* 4H-carborundum, defect pair of an oxygen atom occupying a carbon lattice site and a boron atom occupying a silicon lattice site, 4H polytype, charge +1, Cs symmetry, local vibrational mode: the 2nd highest of 2, mostly of atoms other than the defect's B and O, in a phonon gap: r2SCAN meta-GGA (remark: its lab check passed, but had no case like this) harmonic wavenumber 698 cm-1, harmonic wavenumber (¹⁰B in place of ¹¹B at the defect's B) 700 cm-1, harmonic wavenumber (¹³C in place of ¹²C at a C 1.64 Å from the defect's B) 688 cm-1
* an O vacancy holding one H in amorphous Sn-Zn oxide (Sn:Zn = 2:1): HISS (remark: a learned potential made the glass; not checked against measurements; some of its traps are shallow in r2SCAN, and may ionise in a larger cell; at some sites another trap is over 1 eV lower) standard deviation over sites of the transition level (+1/-1) 0.35 eV, standard deviation over sites of the transition level (+1/-1, after any downhill hop at each charge) 0.32 eV
* hydroxylated β-Ga2O3(010) slab with a terminal OH density of 5.8 nm⁻² and a bridging OH density of 5.8 nm⁻², etch step *Ga + *OH + HI(g) → *Ga-I + H2O(g) (HI turning OH into H2O), 1.37 nm² surface cell: rev-vdW-DF2//r2SCAN+rVV10 (remark: not checked against measurements; a barrierless path may exist; a better way to the gas may need less; a higher saddle may lie on the way; the saddle covers only a later part of the step) overall barrier (largest rise from any state to a later one, desorption included) 1.22 eV
* monoclinic indium gallium zinc oxide (InGaZnO4) (No. 10), defect pair of hydrogen at an interstitial site and an indium vacancy, cation-ordered structure, In site coordinated by 6 O, average distance 2.19 Å, total magnetic moment 1 μB for q = -1 and 0 μB for q = -2: DD-r2SCAN + one-dimensional multiphonon theory with HSE06 coupling (remark: such values missed their lab check badly, and real capture can be far faster) direct multiphonon capture cross-section at 300 K (electron capture at charge -1) 5.1e-19 cm²
* Ru(0001) surface with a (2×2) overlayer of O in hcp hollows at 0.25 ML coverage, band of the symmetric Ti-O stretch of O bonded to three Ru and Ti (mixed with the Ru-O stretch of O bonded to three Ru and Ti; one mode per cell) at the reacting site after the step TiCl4 → TiCl3* + Cl*, cell area 1.0 nm²: DFT (PBEsol) (remark: not checked against measurements; the product may have lower forms) infrared intensity (per cell, field normal to the surface) 56 km/mol
* S-site-doped 2H-WS2 (P63/mmc) with an atomic ratio Cl/(S + Cl) of 1% (3.7×10²⁰ cm⁻³), 3D bulk layered phase, charge-neutral ordered dopants, undoped r2SCAN+rVV10 cell, dopant site with only a mirror plane (m), no spin-orbit: LAK on r2SCAN+rVV10 geometries (remark: not checked against measurements; another form is close in energy, and other methods may prefer it) calculated mean energy of the majority-spin impurity band in the gap (above the valence band edge) 0.62 eV, calculated bottom of the majority-spin impurity band in the gap (above the valence band edge) 0.59 eV, calculated top of the majority-spin impurity band in the gap (above the valence band edge) 0.64 eV, filling of the majority-spin impurity band in the gap 100 %, share on Cl of the majority-spin impurity band in the gap 11 %, share on Cl's neighbors of the majority-spin impurity band in the gap 60 %
* interstitially incorporated Ca in amorphous Zr2Al2O7, defect charge +2, ensemble average over cells: DD-PBE0 on r2SCAN geometries (remark: not checked against measurements; a learned potential made the glass; a lower path may be missing) barrier to migrate 10 Å from its lowest site 4.29 eV
* an extra Sn atom in amorphous SiOCN with 11% H, charge 0, mean over cells' lowest sites: r2SCAN+rVV10 on r2SCAN geometries (remark: not checked against measurements; the glass is a bond-switching model) solution energy (against bulk Sn) 1.12 eV, solution energy (against a free Sn atom) -2.27 eV
* oxygen vacancy in amorphous indium–tin oxide (In:Sn atomic ratio 1:1), site-averaged value: r2SCAN + transition-state theory (remark: a learned potential made the glass; not checked against measurements) log10 of the lowest-barrier hop's rate per second (charge +2, the vacancy moves, at 100 °C) 5.0, log10 of the lowest-barrier hop's rate per second (charge +2, the vacancy moves, at 250 °C) 7.3, log10 of the lowest-barrier hop's rate per second (charge +2, the vacancy moves, at 400 °C) 8.6
* loss of one H atom from adsorbed CH2OH to the surface, forming CHOH* and H*, on Al-terminated NiAl(100): rev-vdW-DF2 (remark: not checked against measurements) reaction energy (each species adsorbed separately) 0.27 eV
* free-standing (112) slab of tetragonal (P42/nmc) HfO2 with 8 cation layers, planes indexed using lattice constants 3.6, 3.6, 5.2 Å, after adsorption of 4 H2O on each face of the 36 Å² cell: r2SCAN+rVV10 (remark: not checked against measurements; it may have no barrier to the lower form; only metastable) change from the bulk in the spacing between cation layers 1 and 2 (counted from the surface, mean of both faces) 0.8 %, change from the bulk in the spacing between cation layers 2 and 3 (counted from the surface, mean of both faces) 0.3 %, change from the bulk in the spacing between cation layers 3 and 4 (counted from the surface, mean of both faces) 1.2 %, change from the bulk in the spacing between cation layers 4 and 5 (counted from the surface, mean of both faces) -0.5 %
* niobium cluster (n = 4) on a bare AlN(10-10) substrate, lowest-energy isomer identified, without surface reaction: r2SCAN+rVV10 (remark: this method missed its lab check; the flat form isn't level) binding energy per atom against isolated adatoms (positive if bound) 1.32 eV, energy to detach one atom as an isolated adatom 1.79 eV, energy per atom relative to the bulk metal 1.71 eV, binding energy per atom against free atoms (positive if bound) 5.05 eV, energy to split into adsorbed clusters of 2 and 2 atoms 2.86 eV
* the gas-phase dissociative ionization e⁻ + W(CO)3(N2) → W(CO)2(N2)⁺ + CO + 2 e⁻: CCSD(T)//ωB97X-D3(BJ) (remark: not checked against measurements; a large triples correction) thermochemical threshold energy at 0 K 9.97 eV
* Al(C2H5)3 adsorbed on Al-terminated RuAl(100) precovered with 1.9 dmbd per nm², 1.61 nm² cell, dmbd: 2,3-dimethylbutadiene: optB88-vdW//rev-vdW-DF2 (remark: the same calculation in rev-vdW-DF2 missed its lab check on clean surfaces) adsorption energy (negative if bound) -1.05 eV
* amorphous indium gallium zinc oxide with an atomic ratio of In:Ga:Zn = 3:1:1, O atom (neighbours In at 2.12 Å (which has 5 O), In at 2.16 Å (5 O), In at 2.20 Å (6 O), In at 2.24 Å (5 O); 2.73 Å from the defect) at an O vacancy holding one H (charge -1; as H on metal; the missing O was bonded to 4 In; nearest metals In at 2.1 Å, In at 2.1 Å, In at 2.5 Å, In at 2.6 Å and In at 2.8 Å): r2SCAN ΔSCF (remark: not checked against measurements; a learned potential made the glass; it may ionize in a larger cell; metals trap two of the electrons, and in HSE06 such forms are almost never as stable as charge +1; without the cell's charged background, about 0.2 eV higher per unit of positive charge) core-level O 1s binding-energy shift (relative to its element's mean in the defect-free film) -0.57 eV
* OH-terminated α-cristobalite SiO2(101) (4.9 single silanols/nm²), etch step (*O)2(*S)SiF + HF(g) + NH3(g) → (*O)(*S)SiF2 + *OH + NH3(g) (HF breaking the Si-O back bond, with NH3 as the proton's relay; S in place of one of the site's O neighbours), 1.63 nm² surface cell: r2SCAN+rVV10 (remark: not checked against measurements; a proton is already shared or passed in the adsorbed state) co-adsorption energy of both molecules before reaction (negative if bound) -1.75 eV
* bare CoSi2(111), ending in a Si-Co-Si trilayer, ordered monolayer of the thiol C10H5F17S (R-SH → RS* + ½ H2, R = 1H,1H,2H,2H-perfluorodecyl): optB88-vdW on rev-vdW-DF2 geometries (remark: this kind of calculation missed its lab check) packing density with the lowest energy per molecule (out of 2.34, 2.73 and 3.28) 2.73 molecules/nm²
* ordered Hf0.5Zr0.5O2 (No. 7), defect pair of a silicon atom occupying a hafnium lattice site and a nitrogen atom occupying an oxygen lattice site, polar orthorhombic phase, Hf and Zr in alternate (001) planes, charge +2, at a 4-fold site of O, C1 symmetry, local vibrational mode: the 2nd highest of 4: RPBE at r2SCAN's lattice (remark: its lab check passed, but had no case like this) harmonic wavenumber 894 cm-1
* monoclinic ZrO2 (P21/c), Fe on Zr's site, net spin 5 μB at charge -1 and 4 μB at charge -2: HSE06 hybrid DFT transition level above valence band (-1/-2) 3.44 eV, transition level below conduction band (-1/-2) 1.85 eV
* gas-phase dissociative ionization e⁻ + ZrF(NMe2)2 → ZrF(NMe2) + NMe2⁺ (rearranged) + 2 e⁻: PBE0-D3(BJ)//ωB97X-D3(BJ) (remark: not checked against measurements; a ground state's spin is unsure) thermochemical threshold energy at 0 K 9.83 eV
* gas-phase dissociative electron attachment e⁻ + BMe3(PMe3) → BMe2(PMe3)⁻ + CH3: CCSD(T)//ωB97X-D3(BJ) (remark: not checked against measurements) thermochemical threshold energy at 0 K 3.80 eV
* amorphous indium gallium zinc oxide with an atomic ratio of In:Ga:Zn = 1:4:1, O atom (bonded to 2 Ga and 1 Zn; 2.54 Å from the defect) at interstitial H (charge -1; as H on metal; nearest metals Ga at 1.7 Å, Ga at 1.8 Å, Ga at 2.7 Å, Ga at 2.9 Å and Zn at 3.2 Å): r2SCAN meta-GGA (remark: such values missed their lab check; a learned potential made the glass; usually not the lowest form at this charge) quadrupole coupling C_Q of ¹⁷O 5.38 MHz, field-gradient asymmetry η 0.76
* cubic aluminium antimonide (AlSb) (No. 216), O_Sb substitutional defect at a 30° Shockley partial with Al core, Burgers vector 1/6⟨112⟩, line along ⟨110⟩, glide plane (111), core structure: glide set, with its core atoms paired along the line, one defect per 17.5 Å of line: HSE06 on r2SCAN geometries (remark: the same calculation in r2SCAN missed its lab check in Si; includes the potential of a charged line, which depends on the cell) binding energy to the dislocation (positive if they attract, Fermi level at mid-gap, charge +1 at the core and -1 in the bulk) 1.02 eV, binding energy to the dislocation (positive if they attract, charge +1) 1.33 eV, binding energy to the dislocation (positive if they attract, charge -1) 0.93 eV
* a (111) superlattice of perovskite CaTiO3 and CaZrO3, 2 and 2 cation planes in turn, stress-free, space group Pc, pseudocubic axes a ≤ b ≤ c: r2SCAN+rVV10 (remark: this method missed its lab check) soft-mode frequency along a 100 cm-1, soft-mode frequency along b 121 cm-1, soft-mode frequency along c 121 cm-1, soft-mode share of the ionic permittivity along a 0.23, soft-mode share of the ionic permittivity along b 0.18, soft-mode share of the ionic permittivity along c 0.18